First-principles data

Ga0.75Sc0.25N (wurtzite), B content 8.33% of cation sites, zero stress, single Ga32Sc12B4N48 SQS, homogeneous polarization switching via the nonpolar h-BN-like phase
functional: r2SCAN+rVV10
volume per cation site at the transition state: 22.77 Å³
c/a ratio at the transition state: 1.422
computed band gap (at the transition state): 1.94 eV

wurtzite BeO with Zn on 4.17% of the cation sites, stress-free, one quasi-random Be46Zn2O48 cell
functional: r2SCAN+rVV10
cell volume divided by the number of cation sites: 14.01 Å³
c/a lattice parameter ratio: 1.624
internal parameter u averaged over the cell: 0.3775

wurtzite-type Zn0.67Mg0.33O containing Ge at 2.08% of cation sites and charge-balancing cation vacancies at 2.08% of cation sites, zero pressure, one Zn30Mg16GeO48 SQS
functional: r2SCAN+rVV10
cell volume divided by the number of cation sites: 23.47 Å³
c/a lattice parameter ratio: 1.587
internal parameter u averaged over the cell: 0.3889

tetragonal Hf0.5Zr0.5O2 in P42/nmc with Gd at 6.25% and Ga at 6.25% of the cation sites and O vacancies at 3.12% of the O sites for charge neutrality, zero pressure, one Hf14Zr14Gd2Ga2O62 SQS
functional: r2SCAN+rVV10
cell volume divided by the number of cation sites: 33.27 Å³

Pca21-phase Hf0.5Zr0.5O2 doped with 6.25% La and 6.25% Al (cation-site basis) and containing 3.12% compensating O vacancies (O-site basis), fully relaxed at zero stress, one Hf14Zr14La2Al2O62 special quasirandom structure, uniform switching path that exchanges the polar and spacer layers
functional: r2SCAN+rVV10
remark: the polar phase is strongly distorted; includes an atom's hop to another site
volume per cation site at the transition state: 33.96 Å³
computed band gap (at the transition state): 4.17 eV

P21/c ZrO2 with 6.25% of the cations replaced by Mg, charge-balanced by O vacancies at 3.12% site concentration, epitaxially strained to the (001) plane of the polar phase at +2% biaxial strain, in its own lowest-energy orientation, single Zr30Mg2O62 SQS
functional: r2SCAN+rVV10
cell volume divided by the number of cation sites: 35.03 Å³
mean of the two in-plane normal stresses (positive in tension): 0.6 GPa

ZrO2 (polar orthorhombic Pca2₁) doped with Mg on 6.25% of the cation sublattice and charge-balanced by vacancies on 3.12% of O sites, zero stress, single Zr30Mg2O62 SQS, homogeneous polarization switching via Pbcm, O ions crossing the cation planes
functional: r2SCAN+rVV10
volume per cation site at the transition state: 33.21 Å³
computed band gap (at the transition state): 3.82 eV

rock salt Al0.75Sc0.25N with Ga on 50% of the cation sites, stress-free, one quasi-random Ga24Sc12Al12N48 cell
functional: r2SCAN+rVV10
cell volume divided by the number of cation sites: 19.20 Å³

GaN (wurtzite), B content 8.33% of cation sites, (0001) film, ε_xx = ε_yy = +1%, single SQS cell (Ga44B4N48)
functional: r2SCAN+rVV10
cell volume divided by the number of cation sites: 21.86 Å³
c/a lattice parameter ratio: 1.606
internal parameter u averaged over the cell: 0.3792
mean of the two in-plane normal stresses (positive in tension): 4.5 GPa

wurtzite AlN co-doped with Zn (16.7% of cation sites) and Zr (16.7% of cation sites), zero pressure, one Al32Zn8Zr8N48 SQS
functional: r2SCAN+rVV10
cell volume divided by the number of cation sites: 22.73 Å³
c/a lattice parameter ratio: 1.571
internal parameter u averaged over the cell: 0.3875

AlN (wurtzite), B content 16.7% of cation sites, (0001) film, ε_xx = ε_yy = +2%, single SQS cell (Al40B8N48)
functional: r2SCAN+rVV10
cell volume divided by the number of cation sites: 19.63 Å³
c/a lattice parameter ratio: 1.554
internal parameter u averaged over the cell: 0.3859
mean of the two in-plane normal stresses (positive in tension): 9.4 GPa

polar orthorhombic (Pca21) HfO2 with Nb on 12.5% of the cation sites and N on 6.25% of the anion sites, fully relaxed at zero stress, one Hf28Nb4O60N4 special quasirandom structure, uniform switching path that exchanges the polar and spacer layers
functional: r2SCAN+rVV10
volume per cation site at the transition state: 34.93 Å³
computed band gap (at the transition state): 3.13 eV

ZrO2 (polar orthorhombic Pca2₁) doped with Mg on 3.12% of the cation sublattice and charge-balanced by vacancies on 1.56% of O sites, (111) film, ε_xx = ε_yy = -2%, single SQS cell (Zr31MgO63)
functional: r2SCAN+rVV10
cell volume divided by the number of cation sites: 33.17 Å³
mean polar shift of the anions from ideal fluorite positions: 0.286 Å
mean of the two in-plane normal stresses (positive in tension): -7.5 GPa

Hf0.5Zr0.5O2 (polar orthorhombic Pca2₁) doped with Er on 6.25% of the cation sublattice and charge-balanced by vacancies on 1.56% of O sites, zero pressure, one Hf15Zr15Er2O63 SQS
functional: r2SCAN+rVV10
cell volume divided by the number of cation sites: 33.83 Å³
mean polar shift of the anions from ideal fluorite positions: 0.272 Å

Y-doped layered hexagonal Al0.75Sc0.25N (16.7% of cation sites, layers held flat), zero pressure, one Al28Sc12Y8N48 SQS
functional: r2SCAN+rVV10
cell volume divided by the number of cation sites: 23.67 Å³
c/a lattice parameter ratio: 1.265

HfO2 (polar orthorhombic Pca2₁) doped with Y on 6.25% of the cation sublattice and charge-balanced by vacancies on 1.56% of O sites, fully relaxed at zero stress, one Hf30Y2O63 special quasirandom structure, uniform switching path that exchanges the polar and spacer layers
functional: r2SCAN+rVV10
remark: another path to the same state is lower
volume per cation site at the transition state: 35.56 Å³
computed band gap (at the transition state): 4.00 eV